YbCuSb (P63mc): theory against experiment

Lattice constant c: calculated: GGA-PBEsol 7.22 Å | expt.: 7.995 Å (GaGeLi type)
Lattice constant a: calculated: GGA-PBEsol 4.456 Å | expt.: 4.452 Å (GaGeLi type)